Calculated properties

r²SCAN-D4/SMD//B3LYP-D4 with no outer waters gives the aqueous conversion of [Bi(NO3)(OH)(H2O)5]⁺ (distorted pentagonal bipyramidal, singlet, ligand bound by 1 O) to [Bi(NO3)(OH)(H2O)3]⁺ (square pyramidal, singlet, ligand bound by 1 O) (balanced by liquid water; ligand, in any protonation state: nitrate) (remark: not checked against measurements) a Gibbs energy change under standard-state conditions at 25 °C of -2.6 kJ mol⁻¹. ωB97M-V/SMD//B3LYP-D4 with no outer waters gives the aqueous conversion of [Pt(C3H2O4)(OH)(H2O)]⁻ (square planar, singlet, ligand bound by 2 carboxyl O) to [Pt(C3H3O4)(OH)2(H2O)]⁻ (square planar, singlet, ligand bound by 1 carboxyl O, protonated at carboxyl O) (balanced by liquid water; ligand, in any protonation state: malonate) (remark: not checked against measurements) a Gibbs energy change under standard-state conditions at 25 °C of 36.4 kJ mol⁻¹. PBE0-D3(BJ)/SMD//B3LYP-D4 with no outer waters predicts that the aqueous conversion of [Ce(HSO4)(H2O)8]³⁺ (tricapped trigonal prismatic, singlet, ligand bound by 1 sulfuryl O, protonated at sulfuryl O) to [Ce(HSO4)(H2O)7]³⁺ (square antiprismatic, singlet, ligand bound by 1 sulfuryl O, protonated at sulfuryl O) (balanced by liquid water; ligand, in any protonation state: sulfate) (remark: not checked against measurements) has a Gibbs energy change under standard-state conditions at 25 °C of -15.1 kJ mol⁻¹. r²SCAN-D4/SMD//B3LYP-D4 with no outer waters gives the aqueous conversion of [Fe(C6H15NO3)(H2O)5]³⁺ (octahedral, sextet, ligand bound by 1 alcohol O, protonated at alcohol O ×2 and amine N) to [Fe(C6H16NO3)(OH)(H2O)4]³⁺ (octahedral, sextet, ligand bound by 1 alcohol OH, protonated at alcohol O ×2, amine N and coordinated alcohol O) (balanced by liquid water; ligand, in any protonation state: triethanolamine) (remark: not checked against measurements) a Gibbs energy change under standard-state conditions at 25 °C of 22.6 kJ mol⁻¹. ωB97M-V/SMD//B3LYP-D4 with no outer waters gives the aqueous conversion of [Ba(NH3)(H2O)8]²⁺ (capped square antiprismatic, singlet) to [Ba(NH3)(H2O)6]²⁺ (capped trigonal prismatic, singlet) (any H2O consumed or released counted as liquid water) (remark: not checked against measurements) a Gibbs energy change under standard-state conditions at 25 °C of 2.4 kJ mol⁻¹. PBE0-D3(BJ)/SMD//B3LYP-D4 with no outer waters predicts that the aqueous conversion of [Zn(C6H5N3)2(H2O)4]²⁺ (octahedral, singlet, ligand bound by 2 ring N, protonated at ring N ×2) to [Zn(C6H5N3)2(H2O)2]²⁺ (tetrahedral, singlet, ligand bound by 2 ring N, protonated at ring N ×2) (balanced by liquid water; ligand, in any protonation state: benzotriazole) (remark: not checked against measurements) has a Gibbs energy change under standard-state conditions at 25 °C of 5.3 kJ mol⁻¹. ωB97M-V/SMD//B3LYP-D4 with no outer waters gives the aqueous conversion of [Si(C9H6NO)(OH)4]⁻ (trigonal bipyramidal, singlet, ligand bound by 1 phenolic O) to [Si(C9H6NO)(OH)4]⁻ (octahedral, singlet, ligand bound by 1 phenolic O and 1 ring N) (ligand, in any protonation state: 8-hydroxyquinolinate) (remark: not checked against measurements) a Gibbs energy change under standard-state conditions at 25 °C of 5.2 kJ mol⁻¹. LC-ωPBE-D3(BJ)/SMD//B3LYP-D4 with no outer waters gives the aqueous conversion of [Sn(C2O4)(OH)3(H2O)]⁻ (distorted octahedral, singlet, ligand bound by 2 carboxyl O) to [Sn(C2O4)(OH)3]⁻ (trigonal bipyramidal, singlet, ligand bound by 2 carboxyl O) (balanced by liquid water; ligand, in any protonation state: oxalate) (remark: not checked against measurements) a Gibbs energy change under standard-state conditions at 25 °C of 9.9 kJ mol⁻¹. r²SCAN-D4/SMD//B3LYP-D4 with no outer waters predicts that the aqueous conversion of [Sr(C3H2O4)(OH)(H2O)5]⁻ (roughly dodecahedral, singlet, ligand bound by 2 carboxyl O) to [Sr(C3H2O4)(OH)(H2O)4]⁻ (capped trigonal prismatic, singlet, ligand bound by 2 carboxyl O) (balanced by liquid water; ligand, in any protonation state: malonate) (remark: not checked against measurements) has a Gibbs energy change under standard-state conditions at 25 °C of -2.8 kJ mol⁻¹. ωB97M-V/SMD//B3LYP-D4 with no outer waters gives the aqueous conversion of [Y(C3H2O4)(OH)(H2O)4] (pentagonal bipyramidal, singlet, ligand bound by 2 carboxyl O) to [Y(C3H2O4)(OH)(H2O)5] (dodecahedral, singlet, ligand bound by 2 carboxyl O) (balanced by liquid water; ligand, in any protonation state: malonate) (remark: not checked against measurements) a Gibbs energy change under standard-state conditions at 25 °C of 14.4 kJ mol⁻¹. LC-ωPBE-D3(BJ)/SMD//B3LYP-D4 with no outer waters predicts that the aqueous conversion of [Ce(C6H6O7)(H2O)6]⁺ (capped square antiprismatic, doublet, ligand bound by 1 alcohol OH and 2 carboxyl O, protonated at carboxyl O and coordinated alcohol O) to [Ce(C6H6O7)(H2O)5]⁺ (square antiprismatic, doublet, ligand bound by 1 alcohol OH and 2 carboxyl O, protonated at carboxyl O and coordinated alcohol O) (balanced by liquid water; ligand, in any protonation state: citrate) (remark: not checked against measurements) has a Gibbs energy change under standard-state conditions at 25 °C of 5.2 kJ mol⁻¹. ωB97M-V/SMD//B3LYP-D4 with no outer waters gives the aqueous conversion of [Mn(SO4)(OH)(H2O)4]⁻ (distorted octahedral, sextet, ligand bound by 1 sulfuryl O) to [Mn(SO4)(OH)(H2O)3]⁻ (trigonal bipyramidal, sextet, ligand bound by 1 sulfuryl O) (balanced by liquid water; ligand, in any protonation state: sulfate) (remark: not checked against measurements) a Gibbs energy change under standard-state conditions at 25 °C of -7.4 kJ mol⁻¹. LC-ωPBE-D3(BJ)/SMD//B3LYP-D4 with no outer waters gives the aqueous conversion of [Pd(C2H6NO)(H2O)2]⁺ (square planar, singlet, ligand bound by 1 alcohol O and 1 amine N) to [Pd(C2H7NO)(OH)(H2O)2]⁺ (square planar, singlet, ligand bound by 1 amine N, protonated at alcohol O) (balanced by liquid water; ligand, in any protonation state: ethanolamine) (remark: not checked against measurements) a Gibbs energy change under standard-state conditions at 25 °C of 16.7 kJ mol⁻¹. LC-ωPBE-D3(BJ)/SMD//B3LYP-D4 with no outer waters predicts that the aqueous conversion of [Ag(C2O4)2]³⁻ (roughly T-shaped, singlet, ligand bound by 3 carboxyl O) to [Ag(C2O4)2]³⁻ (tetrahedral, singlet, ligand bound by 4 carboxyl O) (ligand, in any protonation state: oxalate) (remark: not checked against measurements) has a Gibbs energy change under standard-state conditions at 25 °C of -1.7 kJ mol⁻¹. PBE0-D3(BJ)/SMD//B3LYP-D4 with no outer waters gives the aqueous conversion of [Sr(C3H3O4)(H2O)6]⁺ (dodecahedral, singlet, ligand bound by 2 carboxyl O, protonated at carboxyl O) to [Sr(C3H3O4)(H2O)7]⁺ (square antiprismatic, singlet, ligand bound by 1 carboxyl O, protonated at carboxyl O) (balanced by liquid water; ligand, in any protonation state: malonate) (remark: not checked against measurements) a Gibbs energy change under standard-state conditions at 25 °C of 1.6 kJ mol⁻¹. r²SCAN-D4/SMD//B3LYP-D4 with no outer waters predicts that the aqueous conversion of [TeO2(C6H4O2)(OH)2]²⁻ (octahedral, singlet, ligand bound by 2 phenolic O) to [TeO2(C6H5O2)(OH)3]²⁻ (octahedral, singlet, ligand bound by 1 phenolic O, protonated at phenolic O) (balanced by liquid water; ligand, in any protonation state: catecholate) (remark: not checked against measurements) has a Gibbs energy change under standard-state conditions at 25 °C of 28.0 kJ mol⁻¹. PBE0-D3(BJ)/SMD//B3LYP-D4 with no outer waters gives the aqueous conversion of [Sn(C3H2O4)2(H2O)2] (octahedral, singlet, ligand bound by 4 carboxyl O) to [Sn(C3H2O4)(C3H3O4)(OH)(H2O)] (octahedral, singlet, ligand bound by 4 carboxyl O, protonated at carboxyl O) (balanced by liquid water; ligand, in any protonation state: malonate) (remark: not checked against measurements) a Gibbs energy change under standard-state conditions at 25 °C of 5.8 kJ mol⁻¹. PBE0-D3(BJ)/SMD//B3LYP-D4 with no outer waters gives the aqueous conversion of [Sc(HSO4)(H2O)6]²⁺ (capped octahedral, singlet, ligand bound by 1 sulfuryl O, protonated at sulfuryl O) to [Sc(HSO4)(H2O)5]²⁺ (pentagonal bipyramidal, singlet, ligand bound by 2 sulfuryl O, protonated at sulfuryl O) (balanced by liquid water; ligand, in any protonation state: sulfate) (remark: not checked against measurements) a Gibbs energy change under standard-state conditions at 25 °C of 5.4 kJ mol⁻¹. PBE0-D3(BJ)/SMD//B3LYP-D4 with no outer waters predicts that the aqueous conversion of [Cu(C3H4N2)3(H2O)2]²⁺ (square pyramidal, doublet, ligand bound by 3 ring N, protonated at ring N ×3) to [Cu(C3H4N2)3(H2O)]²⁺ (square planar, doublet, ligand bound by 3 ring N, protonated at ring N ×3) (balanced by liquid water; ligand, in any protonation state: imidazole) (remark: not checked against measurements) has a Gibbs energy change under standard-state conditions at 25 °C of 8.7 kJ mol⁻¹. ωB97M-V/SMD//B3LYP-D4 with no outer waters gives the aqueous conversion of [Au(C10H13N2O8)(OH)]⁻ (distorted square pyramidal, singlet, ligand bound by 2 amine N and 2 carboxyl O, protonated at carboxyl O) to [Au(C10H12N2O8)]⁻ (square planar, singlet, ligand bound by 2 amine N and 2 carboxyl O) (balanced by liquid water; ligand, in any protonation state: ethylenediaminetetraacetate) (remark: not checked against measurements) a Gibbs energy change under standard-state conditions at 25 °C of -11.1 kJ mol⁻¹. ωB97M-V/SMD//B3LYP-D4 with no outer waters gives the aqueous conversion of [TiO(C6H5O3)(OH)3]²⁻ (distorted octahedral, singlet, ligand bound by 1 carbonyl O and 1 phenolic O) to [TiO(C6H5O3)(OH)3]²⁻ (trigonal bipyramidal, singlet, ligand bound by 1 phenolic O) (ligand, in any protonation state: maltolate) (remark: not checked against measurements) a Gibbs energy change under standard-state conditions at 25 °C of 12.5 kJ mol⁻¹. ωB97M-V/SMD//B3LYP-D4 with no outer waters gives the aqueous conversion of [Ti(C2H8O7P2)(OH)2(H2O)2]²⁺ (octahedral, singlet, ligand bound by 2 phosphoryl O, protonated at alcohol O and phosphoryl O ×4) to [Ti(C2H8O7P2)(OH)2(H2O)3]²⁺ (octahedral, singlet, ligand bound by 1 phosphoryl O, protonated at alcohol O and phosphoryl O ×4) (balanced by liquid water; ligand, in any protonation state: 1-hydroxyethane-1,1-diphosphonate) (remark: not checked against measurements) a Gibbs energy change under standard-state conditions at 25 °C of 13.5 kJ mol⁻¹. ωB97M-V/SMD//B3LYP-D4 with 12 explicit outer waters and a learned potential's vibrations gives the aqueous conversion of [Bi(C2H8N2)(OH)(H2O)4]²⁺ (pentagonal bipyramidal, singlet, ligand bound by 2 amine N) to [Bi(C2H8N2)(OH)(H2O)3]²⁺ (octahedral, singlet, ligand bound by 2 amine N) (balanced by liquid water; ligand, in any protonation state: ethylenediamine) (remark: not checked against measurements; unsure by about 10 kJ/mol) a Gibbs energy change under standard-state conditions at 25 °C of 1.0 kJ mol⁻¹.